[PBEsol] SnGe6C [P3m1, trigonal], +1.5% uniaxial strain along [0001]: cell volume per atom = 21.5 Å³/atom
[PBEsol] TiTaSb [P4/nmm, tetragonal]: product of resistivity and electron mean free path along the c direction = 26.58 10⁻¹⁶ Ω m²
[AM05] Ag2LiSi [Fm-3m, cubic], on the lattice of LiCu2Si: electronic density of states near the Fermi level (within about 0.2 eV) = 0.191 states/eV per atom, mean Fermi speed = 12.48 10⁵ m/s
[SevenNet-l3i5 (machine-learned potential)] SnPb3S4 [C2/m, monoclinic], +1.5% biaxial strain in the (001) plane, other dimensions held: E_strain = 4.578 meV atom⁻¹, mean in-plane stress (negative in compression) = 1.776 GPa